DFT results

rhombohedral SrBaSbCl (#160) | DFT-PBEsol | formation energy -1.59 eV/atom
orthorhombic NbTi2CN2 (#44) | r2SCAN+rVV10 | formation energy -1.53 eV/atom
tetragonal MgZn4O5 (magnesium zinc oxide) (#139) | DFT-HSE06 | formation energy -1.69 eV/atom
triclinic SrInF5 (strontium indium fluoride) (#2) | DFT-PBEsol | formation energy -3.00 eV/atom
orthorhombic TiNb2Si6 (titanium niobium silicide) (#21) | PET-MAD-S 1.6 (machine-learned potential) | formation energy -0.54 eV/atom
monoclinic NbTa2CN2 (#6) | DFT-r2SCAN | formation energy -1.03 eV/atom
monoclinic Zn3CdMgSSe4 (#8) | DFT-HSE06 | formation energy -0.96 eV/atom
rhombohedral LiSbTe2 (#166) | DFT-r2SCAN | formation energy -0.51 eV/atom
trigonal LaScN2 (lanthanum scandium nitride) (#156) | DFT-PBEsol | formation energy -1.54 eV/atom
hexagonal Pd6InSb (palladium indium antimonide) (#187) | OFR2 (remark: doubtful: it includes the strain energy of another functional's geometry) | formation energy -0.41 eV/atom
rhombohedral Cu5In intermetallic (#155) | DFT (LDA) (remark: doubtful: it includes the strain energy of another functional's geometry) | formation energy 0.04 eV/atom
orthorhombic SrCd2O3 (strontium cadmium oxide) (#71) | AM05 (remark: doubtful: it includes the strain energy of another functional's geometry) | formation energy -1.48 eV/atom
In3GaP3As (Pmm2) | DFT-HSE06 (remark: doubtful: it includes the strain energy of another functional's geometry) | formation energy -0.36 eV/atom
hexagonal PtAg5 intermetallic (#189) | DFT-HSE06 (remark: doubtful: it includes the strain energy of another functional's geometry) | formation energy -0.01 eV/atom
ZrAl2Si2 (P-3m1) | PET-MAD-S 1.6 (machine-learned potential) | formation energy -0.24 eV/atom
Hf2InN (R-3m) | r2SCAN+SOC | formation energy -1.09 eV/atom
tetragonal Ca2CuN2 (calcium copper nitride) (#139) | rev-vdW-DF2 (remark: doubtful: it includes the strain energy of another functional's geometry) | formation energy -0.72 eV/atom
tetragonal ZnTl2Cl2 (zinc thallium chloride) (#139) | OFR2 | formation energy -0.54 eV/atom
monoclinic GaHg2AgSe3S (#8) | DFT-PBEsol | formation energy -0.32 eV/atom
CaZrO3 (Cmcm) | DFT-HSE06 | formation energy -3.36 eV/atom [measured: CaZrO3 (Pnma): formation enthalpy -1765.2 kJ/mol (298 K)]
RbLiI2 (Immm) | PET-OMat-S (machine-learned potential) | formation energy -1.46 eV/atom
trigonal RbCsPtC2 (rubidium cesium platinum carbide) (#156) | DFT-r2SCAN | formation energy -0.21 eV/atom
trigonal Ni9Ga2Ge (nickel gallium germanide) (#164) | DFT-PBEsol | formation energy -0.32 eV/atom
BaSnN2 (I-42d) | DFT-HSE06 (remark: doubtful) | formation energy -0.27 eV/atom